Calculated properties

Formula, Symmetry, Case, Theory, Remark, Result
AgMgVO4, Pnma, "F atom occupying an O lattice site, on the 4c site with fractional coordinates (0.38, 0.25, 0.71)", hybrid DFT (HSE06), -, charge-state transition level (0/1+) referenced to the VBM 2.21 eV; charge-state transition level (0/1+) under the CBM 1.61 eV
spinel tin nitride, Fd-3m, interstitial Sn, DD-RSH-CAM, further charges may be stable, charge-state transition level (3+/4+) referenced to the VBM 1.54 eV; charge-state transition level (3+/4+) under the CBM 0.12 eV; charge-state transition level (2+/3+) referenced to the VBM 1.59 eV; charge-state transition level (2+/3+) under the CBM 0.07 eV; charge-state transition level (1+/2+) referenced to the VBM 1.63 eV; charge-state transition level (1+/2+) under the CBM 0.03 eV